{"compound": "NiCoS4", "space_group": "P2/m", "method": "r2SCAN", "E_form [eV per atom]": -0.43}